DFT results

At the r2SCAN meta-GGA level, cubic diplutonium trioxide (Ia-3, No. 206) shows a modulus of elasticity in shear of 44.9 GPa, an E-modulus of 120 GPa, a Poisson's ratio ν of 0.34, a D_calc of 10.7 g/cm^3, a bulk modulus of 125 GPa and an A_U of 0.17. When Pu2O3 (Ia-3) is measured, the density is 10.5 g/cm³ (cubic, 298 K).